Computed values

According to r²SCAN, hexagonal Ti2SnC (P-6m2) has a ρ of 6.31 g/cm3, a signed distance to the hull of all other phases (positive above) of 28 meV/atom, an atomisation energy per atom of 5.83 eV atom⁻¹ and an electronic density of states at the Fermi level N(EF) of 0.42 per eV per atom. In experiments on Ti2SnC (211 MAX phase, P63/mmc), the density is 6.36 g/cm³ (theoretical density from lattice parameters).

At the r²SCAN level, monoclinic Rb3VO(CO3)(O2)2 (Cm) shows a ρ of 3.45 g/cm3, a signed distance to the hull of all other phases (positive above) of 51 meV/atom and an atomisation energy per atom of 4.67 eV atom⁻¹.